DFT results

## LaSc$_2$O$_4$ (Cmcm)
r²SCAN, from the Fermi surface results
mean plasma frequency: 2.87 eV